DFT results

We ran HISS on C on O's site next to a vacancy of O in alpha-Al2O3 in R-3c (net spin 0 μB at charge 0 and 1 μB at charge -1) (remark: a lower electronic state was found; such values missed their lab check) and found that its vertical emission energy if radiative (electron capture at charge 0) is 2.22 eV, its vertical photoionization energy (electron release from charge -1) is 5.22 eV, its vertical emission energy if radiative (hole capture at charge -1) is 4.22 eV and its vertical photoionization energy (hole release from charge 0) is 7.23 eV.
When Zr on Hf's site next to interstitial O in HfO2 in Pca21 (charge -1, spin 1/2, about C1 symmetry, nucleus: Hf with 7 O at 2.05 to 2.22 Å, 2.07 Å from the atom with the most spin) is calculated with r2SCAN on HSE06 geometries (remark: this charge is never the stable one; the electron may be partly the host's own; the isotropic part lacks core polarization), the isotropic ¹⁷⁷Hf hyperfine coupling a is -11.5 MHz and the axial ¹⁷⁷Hf hyperfine coupling b (A∥ = a + 2b) is -0.44 MHz.
When an O atom (neighbours In at 2.08 Å (which has 5 O), Zn at 2.11 Å (4 O), In at 2.20 Å (5 O), In at 2.36 Å (6 O); 2.85 Å from the defect) at an O vacancy (charge 0; the missing O was bonded to 2 In and 1 Zn; nearest metals Zn at 1.7 Å, In at 2.1 Å, In at 2.5 Å, Zn at 2.7 Å and In at 3.0 Å) in amorphous In-Zn oxide (In:Zn = 5:1) is calculated with HSE06 on r2SCAN geometries (remark: such values missed their lab check; a learned potential made the glass; it may ionize in a larger cell), the quadrupole coupling C_Q of ¹⁷O is 3.71 MHz and the field-gradient asymmetry η is 0.67.
We ran r2SCAN on a freestanding 0.43 nm thick membrane with (111) surface orientation, made of rhodium aluminide in Pm$\bar{3}$m, No. 221 (thickness 5 atomic layers, two Al-terminated surfaces, T = 300 K, I ∥ [1$\bar{2}$1]) (remark: not checked against measurements) and found that its ballistic conductance per width (Fermi level shifted by -0.2 eV) is 6.17 G₀/nm, its ballistic conductance per width (Fermi level shifted by -0.1 eV) is 4.39 G₀/nm, its ballistic conductance per width (Fermi level shifted by +0.1 eV) is 3.97 G₀/nm and its ballistic conductance per width (Fermi level shifted by +0.2 eV) is 3.30 G₀/nm.
We ran r2SCAN with HSE06 band edges + a polaron self-interaction correction on the $\mathrm{Li_{Sc}}$ defect in Al$_7$ScN$_8$ in Cm, No. 8 (ordered phase of the alloy) (remark: the host's gap may be too narrow) and found that its transition level above valence band (-1/-2) is 2.30 eV and its transition level below conduction band (-1/-2) is 3.04 eV.
When Cr on Ga's site in zinc-blende GaAs in F-43m (charge 0, spin 3/2, about C3v symmetry, nucleus: As with 4 Ga at 2.45 Å, 6.25 Å from the atom with the most spin, mean of 3 alike) is calculated with HSE06, the net spin on the atom (in its Voronoi cell) is -0.001 electrons, the net s spin on the atom (in its PAW sphere) is 0.001 electrons and the net p spin on the atom (in its PAW sphere) is -0.002 electrons.
We ran r2SCAN + T-matrix and Boltzmann transport on Gd on In's site in zinc-blende InAs in F-43m (neutral, 1e20 defects/cm³) (remark: this method missed its lab check; the host's gap nearly or wholly closes in this functional) and found that its lattice thermal conductivity at 200 K is 17.5 W/(m K), its lattice thermal conductivity at 400 K is 9.72 W/(m K) and its lattice thermal conductivity at 600 K is 6.69 W/(m K).
We ran DD-r2SCAN on the $\mathrm{As_{O}}$ defect in monoclinic zirconium oxide (O site with Zr coordination number 3 and average bond distance 2.09 Å, supercell moment 0 μB for charge +7, 1 μB for charge +6) (remark: it has rearranged away from the named sites; one charge is never the lowest (negative U); an unsure charge correction; the host also self-traps holes; such values missed their lab check) and found that its vertical emission energy if radiative (hole capture at charge +6) is 0.42 eV and its vertical photoionization energy (hole release from charge +7) is 4.90 eV.
We ran HSE06 on r2SCAN geometries on an H on metal at an O vacancy holding one H (charge +1) in amorphous In-Ga-Zn-O (In:Ga:Zn = 2:1:1) (remark: such values missed their lab check, which had only other elements; a learned potential made the glass; some sites include a lasting rearrangement of the glass) and found that its size of the quadrupole coupling C_Q of ²H (mean over the 4 sites where it's bonded to 1 In and 1 Ga) is 0.067 MHz and its size of the quadrupole coupling C_Q of ²H (mean over the 3 sites where it's bonded to 1 In and 1 Zn) is 0.064 MHz.
When the reaction Rh(CH$_2$CHCH$_2$)$_3$* + O* → Rh(CH$_2$CHCH$_2$)$_2$(CH$_2$CHCH)* + OH* on the Rh(111) surface is calculated with optB88-vdW//rev-vdW-DF2 (remark: the same calculation in rev-vdW-DF2 missed its lab check; a lower path, on which other bonds change too, may exist; the barrier may be far too high, as the path may not begin at the reactant's lowest pose), the activation barrier from the separately adsorbed reactants is 1.26 eV.
We ran RPBE on trigermanium tetranitride in P6$_3$/m, No. 176 (β-Si$_3$N$_4$ prototype, stretched along [10$\bar{1}$0] with all other strains free to relax) and found that its true tensile stress (at 15% tensile strain) is 29.1 GPa, its true tensile stress (at 17.5% tensile strain) is 31.9 GPa, its true tensile stress (at 20% tensile strain) is 34.0 GPa, its true tensile stress (at 21.2% tensile strain) is 34.1 GPa, its true tensile stress (at 21.9% tensile strain) is 34.0 GPa and its true tensile stress (at 22.5% tensile strain) is 32.0 GPa.
We ran transition-state theory on RPBE with r2SCAN+rVV10's prefactor on a single Fe adatom at a densely packed step edge of Ir(100) (remark: the same calculation in r2SCAN+rVV10 missed its lab check on barriers) and found that its rate per path of hopping along the step's foot (25 °C) is 2.6 s⁻¹, its rate per path of hopping along the step's foot (100 °C) is 810 s⁻¹, its rate per path of hopping along the step's foot (250 °C) is 560000 s⁻¹ and its rate per path of hopping along the step's foot (400 °C) is 2.1e+07 s⁻¹.
We ran r2SCAN+rVV10 on Li adatom on freestanding h-BN monolayer with a B vacancy, biaxially stretched by 4% (in its adsorbed configuration) and found that its Bader charge of Li is 0.90 e, its Hirshfeld moment of Li is 0.02 μB, its net spin moment is 2 μB and its shortest Li-N distance is 1.99 Å.
When *Ta(CH$_3$O)$_5$(NH$_2$) → *Ta(CH$_3$OH)(CH$_3$O)$_4$(NH) on ε-TaN(10$\bar{1}$1) (N-terminated) is calculated with harmonic transition-state theory on RPBE//rev-vdW-DF2 (remark: the barrier may be far too high, as the path may not begin at the reactant's lowest pose; only an estimate, as no saddle converged), the log10 of the forward rate constant in s⁻¹ (200 °C) is 10.2, the log10 of the forward rate constant in s⁻¹ (300 °C) is 11.0, the log10 of the forward rate constant in s⁻¹ (400 °C) is 11.6 and the log10 of the backward rate constant in s⁻¹ (300 °C) is 9.2.
We ran a collision-limit estimate on ωB97M(2)//PBE0-D3(BJ) on the gas-phase reaction Fe(CO)4(CNMe) → Fe(CO)4 + CNMe (CNMe: methyl isocyanide) (remark: not checked against measurements; far from the other functionals; a ground state's spin is unsure) and found that its log10 of an upper bound on the high-pressure rate constant in s⁻¹ (400 °C) is -2.5.
When elemental iron in Im$\bar{3}$m, No. 229 (pure shear stress on the (112) plane in the [11$\bar{1}$] direction) is calculated with PBEsol, the distance between the Fe-Fe neighbours that the load stretches most (at 0% shear strain) is 2.415 Å, the distance between the Fe-Fe neighbours that the load stretches most (at 1.4% shear strain) is 2.422 Å, the distance between the Fe-Fe neighbours that the load stretches most (at 3.5% shear strain) is 2.436 Å, the distance between the Fe-Fe neighbours that the load stretches most (at 7% shear strain) is 2.465 Å, the distance between the Fe-Fe neighbours that the load stretches most (at 10.5% shear strain) is 2.504 Å and the distance between the Fe-Fe neighbours that the load stretches most (at 14% shear strain) is 2.551 Å.